First-principles data

B2PAs in I-42d, tetragonal by HSE06 → computed E_gap 1.88 eV